Computed values

Compound; Case; Method; Remark; Result
Si dangling bond (backed by two O and one Si) with added S near the interface of SiO2 on Si(110); 1.4 Å into the a-SiO2 from interface 1; HSE06; "one site in one model; a lower structure may be missing; the passivant also bonds to other atoms; this method missed its lab check"; thermodynamic transition level ε(+1/-1) relative to the Si valence band maximum 0.18 eV
N_Si–H complex near the Si(001)/HfO2 interface; 1.8 Å below the upper HfO2/Si(001) interface (interface 1), in the Si; HSE06; "one site in one model; one charge is only metastable; includes a wider rearrangement of the stack; its depth differs with its charge; this method missed its lab check"; thermodynamic transition level ε(0/-2) relative to the Si valence band maximum 1.33 eV